Calculated properties

With optB88-vdW//rev-vdW-DF2, we obtain for SiBr3I adsorbed on Si/Ti-terminated C54-TiSi2(131) (axes a < b < c) (remark: the same calculation in rev-vdW-DF2 missed its lab check on binding energies; an adsorbate has partly split; some starts fell apart, so it may be short-lived) a harmonic-oscillator adsorption free energy at 10 Pa, 200 °C of -1.29 eV, a harmonic-oscillator adsorption free energy at 10 Pa, 300 °C of -1.03 eV and a harmonic-oscillator adsorption free energy at 10 Pa, 400 °C of -0.78 eV. Calculations on CH3CH(CH3)NCHCHNC(CH2)CH3 on Al-terminated NiAl(100) with RPBE//rev-vdW-DF2 (remark: the same calculation in rev-vdW-DF2 missed its lab check on binding energies) yield a harmonic-oscillator adsorption free energy at 10 Pa, 200 °C of -1.14 eV, a harmonic-oscillator adsorption free energy at 10 Pa, 300 °C of -0.79 eV and a harmonic-oscillator adsorption free energy at 10 Pa, 400 °C of -0.44 eV. Calculations on SiH3F on the Ni/Si-terminated NiSi(010) surface (b < a < c setting) with optB88-vdW//rev-vdW-DF2 (remark: the same calculation in rev-vdW-DF2 missed its lab check on binding energies) yield a harmonic-oscillator adsorption free energy at 10 Pa, 200 °C of 0.43 eV, a harmonic-oscillator adsorption free energy at 10 Pa, 300 °C of 0.67 eV and a harmonic-oscillator adsorption free energy at 10 Pa, 400 °C of 0.92 eV. With rev-vdW-DF2, we obtain for CH2NH* on Al/Cu-terminated θ-CuAl2(101) (remark: this method missed its lab check on binding energies) a harmonic-oscillator adsorption free energy at 10 Pa, 200 °C of -0.31 eV, a harmonic-oscillator adsorption free energy at 10 Pa, 300 °C of -0.04 eV and a harmonic-oscillator adsorption free energy at 10 Pa, 400 °C of 0.23 eV. With RPBE//rev-vdW-DF2, we obtain for adsorbed CH2CHNCCH2 on Co/Si-terminated CoSi2(110) (remark: the same calculation in rev-vdW-DF2 missed its lab check on binding energies; the surface itself rearranges) a harmonic-oscillator adsorption free energy at 10 Pa, 200 °C of 0.07 eV, a harmonic-oscillator adsorption free energy at 10 Pa, 300 °C of 0.40 eV and a harmonic-oscillator adsorption free energy at 10 Pa, 400 °C of 0.74 eV. Calculations on cyclo-CH2CH2CH2CHCH/HfN(100) (Hf/N termination) with rev-vdW-DF2 (remark: this method missed its lab check on binding energies) yield a harmonic-oscillator adsorption free energy at 10 Pa, 200 °C of 0.17 eV, a harmonic-oscillator adsorption free energy at 10 Pa, 300 °C of 0.44 eV and a harmonic-oscillator adsorption free energy at 10 Pa, 400 °C of 0.72 eV. With r²SCAN+rVV10//rev-vdW-DF2, we obtain for CH3CHCH2 on Si-terminated Mo5Si3(110) (remark: the same calculation in rev-vdW-DF2 missed its lab check on binding energies) a harmonic-oscillator adsorption free energy at 10 Pa, 200 °C of -0.20 eV, a harmonic-oscillator adsorption free energy at 10 Pa, 300 °C of 0.07 eV and a harmonic-oscillator adsorption free energy at 10 Pa, 400 °C of 0.34 eV. Calculations on NH3 on Al-terminated Ni2Al3(10-11) with r²SCAN+rVV10//rev-vdW-DF2 (remark: the same calculation in rev-vdW-DF2 missed its lab check on binding energies) yield a harmonic-oscillator adsorption free energy at 10 Pa, 200 °C of -0.12 eV, a harmonic-oscillator adsorption free energy at 10 Pa, 300 °C of 0.10 eV and a harmonic-oscillator adsorption free energy at 10 Pa, 400 °C of 0.31 eV.